r²SCAN+rVV10 gives bis(ethylcyclopentadienyl)ruthenium adsorbed on a full inhibitor layer of butylphosphonic acid (bound by BuPO3H2 → PC4H10O3* + ½ H2; 5.6 per nm²) on bare TiN(100) slab (1.78 nm² periodic slab model) (remark: its electronic state is in doubt) a shortest distance from the molecule's H to an inhibitor's C of 2.75 Å, a precursor Ru height above the top non-hydrogen atom of the undisturbed layer of 4.0 Å and a Bader net charge of the adsorbate of 0.00 e.
r²SCAN+rVV10 predicts that tricarbonyl(trimethylenemethane)ruthenium adsorbed on a full inhibitor layer of bis(dimethylamino)dimethylsilane (bound by SiMe2(NMe2)2 + H* → SiC4H12N* + C2H7N; 1.8 per nm²) on amorphous Al2O3 with 7.2×10¹⁴ OH/cm² (1.11 nm² periodic slab model) (remark: one patch of a glass that a learned potential made; the slab has a lower form) has a shortest distance from the molecule's H to an inhibitor's C of 2.71 Å, a precursor Ru height above the top non-hydrogen atom of the undisturbed layer of 2.3 Å and a Bader net charge of the adsorbate of -0.01 e.
r²SCAN+rVV10 predicts that bis(ethylcyclopentadienyl)ruthenium adsorbed on a full inhibitor layer of butylphosphonic acid (bound by BuPO3H2 → PC4H10O3* + ½ H2; 5.9 per nm²) on clean (110) surface of molybdenum (1.54 nm² periodic slab model) has a shortest distance from the molecule's H to an inhibitor's C of 2.70 Å, a precursor Ru height above the top non-hydrogen atom of the undisturbed layer of 3.6 Å and a Bader net charge of the adsorbate of 0.01 e.